Compound	Space group	System	Functional	Surface energy γ [J/m^2]
KMo3Se3	P63/m	(10-10) surface	DFT (PBE)	0.13